1. CaV$_{2}$O$_{4}$ (P2$_{1}$/c, monoclinic): r²SCAN+U C11 316 GPa, C12 123 GPa, C13 98.7 GPa, C22 344 GPa, C23 118 GPa, C33 317 GPa
2. YCoOs (Imma, orthorhombic): r2SCAN shortest Os–Os bond length 2.57 Å, NN Co–Os separation 2.61 Å, NN Y–Os separation 3.01 Å
3. Rb$_{4}$Ce$_{3}$ThS$_{8}$ (R$\bar{3}$m, rhombohedral): r²SCAN+rVV10 Fermi-level density of states g(E$_{F}$) in the presence of SOC 0.58 per eV per atom
4. K3TlNp2S6 (C2/m), 237Np Mössbauer spectrum: r²SCAN+rVV10 δ$_{IS}$ (Np, rel. to NpAl$_{2}$) -3 mm/s
5. PdTe$_{2}$O$_{5}$ (C2/c, monoclinic): r²SCAN+rVV10 mean Pd Bader volume 17.1 Å^3, mean Te Bader volume 16.6 Å^3, mean O Bader volume 13.2 Å^3
6. ScIrGa (Pnma, orthorhombic): r2SCAN modulus of elasticity in shear 35.5 GPa, Young's modulus E 98.5 GPa, ν 0.39, density 10 g cm⁻³, K 144 GPa, elastic anisotropy (universal index) 0.89
7. C$_{13}$H$_{8}$ClF$_{2}$NO (P$\bar{1}$, triclinic): r²SCAN+rVV10 density-of-states mass of conduction electrons 8.8 m_e, effective DOS N$_{c}$ (T = 300 K) 6.6e+20 cm⁻³, energy distance from the lowest conduction band to the next 0.08 eV, effective mass of holes 3.5 m_e, hole DOS effective mass 3.5 m_e, VB effective density of states at 300 K 1.7e+20 cm⁻³
8. huntite-type gadolinium aluminium borate: r²SCAN shifted to the HSE06 gap direct absorption onset at α = 1 μm⁻¹ 7.36 eV, calculated absorption onset energy minus bandgap 0.15 eV, direct absorption onset at α = 10 μm⁻¹ 9.40 eV, α$_{direct}$ at λ = 589 nm 0.00 per μm, ideal solar cell efficiency for a 0.5 μm thick absorber with direct absorption only 0.0 %
9. Ni$_{4}$CuZn$_{3}$ (R$\bar{3}$m, rhombohedral): r2SCAN (remark: elastically unstable) density 9.03 g cm⁻³
10. Tl$_{2}$AcReO$_{6}$ (C2/m, monoclinic): r2SCAN Ac 5f orbital occupancy per atom 0.5, Ac 5f-band center vs. VBM (occupied states) -2.75 eV, Re 5d orbital occupancy per atom 3.8, Re 5d-band center vs. VBM (occupied states) -5.18 eV, O 2p orbital occupancy per atom 4.7, O 2p-band center vs. VBM (occupied states) -2.51 eV
11. Ru$_{3}$B (Cmcm, orthorhombic): r2SCAN mean Ru Bader volume 13.4 Å^3, mean B Bader volume 6.4 Å^3
12. CsCu$_{2}$MoBr$_{8}$ (C2/m, monoclinic): r²SCAN+U+rVV10 magnetization 0.031 T, spin polarization at E$_{F}$ 100 %